DFT results

## C$_{3}$Si$_{3}$Sn$_{2}$ (Pm, No. 6)
GGA-PBEsol results
density of states within about 0.2 eV of the Fermi level: 0.192 states/eV per atom
shear modulus (Hill average): 57.11 GPa
Young's modulus (Hill average): 143.0 GPa
Poisson's ratio (Hill average): 0.252
longitudinal speed of sound in a polycrystal: 5.889 km/s
transverse speed of sound in a polycrystal: 3.389 km/s

## B$_{2}$PSeTi$_{4}$ (P$\bar{6}$m2, No. 187)
r²SCAN results
density of states within about 0.2 eV of the Fermi level: 0.492 states/eV per atom